With r2SCAN+U, we obtain for V4O5F7 [P1] a volume per atom of 12.3 Å³ per atom.
With r2SCAN, we obtain for BaCa2Ag3 [P4/mmm] a real part ε1 of the complex permittivity for 633 nm light of -0.61 and an optical dielectric constant (imaginary part, 633 nm) of 9.9.
With r2SCAN+rVV10, we obtain for In2Sn5Bi2 [C2/m] a main component Vzz of the EFG tensor at In of -4.99 ×10²¹ V/m², an In-site field-gradient asymmetry parameter of 0.99, a magnitude of CQ(In) of 93.2 MHz, a highest zero-field quadrupole resonance frequency of the In nuclei of 14.2 MHz, a main component Vzz of the EFG tensor at Bi of -6.35 ×10²¹ V/m² and a Bi-site field-gradient asymmetry parameter of 0.38.
Calculations on Cs2Li2HfPo4 [C222] with r2SCAN+rVV10 yield an electron DOS mass mde of 1.1 m0, an effective density of states at the conduction band edge at room temperature of 2.8e+19 per cm³, a ΔE to next CB of 0.21 eV, a hole effective mass of 0.64 m0, a DOS effective mass m*_DOS (holes) of 0.63 m0 and an effective valence band density of states (300 K) of 1.2e+19 per cm³.
Calculations on Y2CuGe [P21/m] with r2SCAN yield a magnitude of CQ(Ge) of 3.17 MHz and a highest zero-field quadrupole resonance frequency of the Ge nuclei of 0.527 MHz.
Calculations on C6H6CuN8O4 [P21/c] with r2SCAN+rVV10 yield a magnetic polarization J of 0.047 T.
Calculations on NaSb [P21/c] with r2SCAN+rVV10 yield a hole effective mass mh* at 13° from [001] of 0.56 m0, a hole effective mass along b of 0.65 m0 and a hole effective mass at 13 degrees from the direction perpendicular to the bc plane of 2.6 m0.
With r2SCAN, we obtain for Ca3Ir4Si4 [Immm] a formation enthalpy of -0.89 eV/atom.